{"formula": "Ti2VBi", "sg": "#123", "xc": "DFT-r2SCAN", "volume [Å³/atom]": 17.7}